Calculated properties

## GdRh5 (#191)
DFT-PBE results
net magnetic moment μ: 0.00 Bohr magnetons per atom

## K2SiAs2 (#72)
r²SCAN+rVV10 results
net magnetic moment μ: 0.00 Bohr magnetons per atom